DFT results

strained cells' stresses (r2SCAN) predicts that CaYO(BO3) (Pnma, orthorhombic) has a longitudinal modulus C_L as entered in AMSET of 169 GPa.
strained cells' stresses (r2SCAN+U+rVV10) predicts that TiGeO3 (R-3) has a longitudinal modulus C_L as entered in AMSET of 88 GPa.
strained cells' stresses (r2SCAN+rVV10) predicts that RbYTe2 (P63/mmc, hexagonal) has a longitudinal modulus C_L as entered in AMSET of 57 GPa.
strained cells' stresses (r2SCAN+rVV10) gives Mg3ZnS4 (Pmn21, orthorhombic) (temperature: 900, bands: hse06, carriers: electrons, doping: 19) a longitudinal modulus C_L as entered in AMSET of 95 GPa.